Computed values

- TaON (tantalum oxynitride) [#29]: r2SCANh calculated band gap 2.85 eV [experimental value: TaON (phase not stated): band gap = 2.4 eV (approximate)]
- TaNb2In [P42/mmc]: r2SCAN calculated band gap 0.00 eV
- Sb2Te3 (antimony telluride) [#186]: r2SCAN+rVV10 calculated band gap 0.32 eV [experimental value: Sb2Te3 (phase not stated): band gap = 0.3 eV (thermal gap, slowly crystallized samples; zero gap also reported)]
- Zn2SiS2 [#44]: G0W0 with spin-orbit coupling calculated band gap 2.61 eV